Cu2ZnSiS4 [Pnma] (ion: Cu, by: vacancy, directions: 1) was studied in a learned potential (on structures that it relaxed and DFT didn't), where its migration barrier for Cu by vacancies along the easiest path, by a learned potential equals 0.92 eV.